DFT results

Within DFT (r2SCAN), SrLaCuO4 (I4mm, no. 107) (-3% (001) biaxial strain) is found to have an out-of-plane strain ε⊥ for the (001) orientation of 3.691 %.